Simulation summary

Within r²SCAN+D3(BJ), Bi2S2Se in R3m, no. 160 is found to have a lowest optical phonon at the zone centre (negative if imaginary) of 40.19 cm⁻¹.
Within MACE-MPA-0 (machine-learned potential), NbCo2Al6 in Fmmm, no. 69 is found to have a lowest optical phonon at the zone centre (negative if imaginary) of 65.61 cm⁻¹.
CrAsSiO in Pmma, no. 51 was studied in PET-OMat-S (machine-learned potential), where its lowest optical phonon at the zone centre (negative if imaginary) equals -169.3 cm⁻¹.
IrCo4Ni3 in P3m1, no. 156 was studied in PET-OMat-S (machine-learned potential), where its lowest optical phonon at the zone centre (negative if imaginary) equals 48.38 cm⁻¹.
Within SevenNet-l3i5 (machine-learned potential), Ag3Cu2NiSb2 in R3m is found to have a lowest optical phonon at the zone centre (negative if imaginary) of -40.31 cm⁻¹.
Within PBEsol, HfZr3Pb2As2 in P3m1, no. 156 is found to have a lowest optical phonon at the zone centre (negative if imaginary) of 54.00 cm⁻¹.
Within PET-OMAD-S (machine-learned potential), Ga6Al2As5Sb3 in R3m is found to have a lowest optical phonon at the zone centre (negative if imaginary) of 26.92 cm⁻¹.
KIn3As2Se2 in P-4m2, no. 115 was studied in r2SCAN, where its lowest optical phonon at the zone centre (negative if imaginary) equals 26.64 cm⁻¹.